Simulation summary

## trigonal HfSSe (P3m1, #156)
DFT (LDA) results
remark: doubtful: the gap is so narrow that the bands may be crossed or inverted
theoretical band gap: 0.1 eV